Computed values

Calculations on VZnCd<sub>2</sub>In<sub>3</sub> (space group C2/m) with PBEsol yield a N(E) within ~0.2 eV of E<sub>F</sub> of 0.369 states/eV per atom.
Calculations on C<sub>10</sub>H<sub>14</sub>MgN<sub>4</sub>O<sub>8</sub> (space group P-1) (under an applied pressure of 2 GPa) with r²SCAN+D3(BJ) (remark: doubtful) yield an electron band mass of 2.36 mₑ.
Calculations on BaCaRu2O6 (space group Pmn21) (at 5 GPa) with r2SCAN yield an a-axis length of 7.785 angstrom, a unit-cell edge length b of 5.535 angstrom, a lattice parameter c of 5.510 angstrom, a mass density of 6.652 g/cm^3, a mean NN distance of 2.071 angstrom and a smallest first-neighbour distance of barium of 2.530 angstrom.
Calculations on V<sub>2</sub>InO<sub>6</sub> (space group C2/m) ((001) in-plane biaxial strain of +2.25%, no out-of-plane cell relaxation) with PET-OMat-S (machine-learned potential) yield a strain energy E<sub>s</sub> of 12.78 meV atom⁻¹ and a mean in-plane stress σ<sub>∥</sub> (positive = tensile) of 7.261 GPa.